InGaAlP3 (space group Cm), at 4 GPa
functional: r²SCAN
remark: doubtful
conduction-band effective mass: 0.35 m_e

lead(II) tellurite (PbTeO3) (space group P2_1/m), +2% uniaxial strain along [010], other dimensions held
functional: r²SCAN+rVV10
conduction-band effective mass: 1.64 m_e

h-BN (space group P63/mmc), -3% biaxial strain in the (0001) plane
functional: r²SCAN
conduction-band effective mass: 0.55 m_e

orthorhombic stannous selenide (space group Pnma), +1% uniaxial strain along [100]
functional: LAK
remark: doubtful: the k-points may have missed a band edge, or a crossing of bands
conduction-band effective mass: 0.23 m_e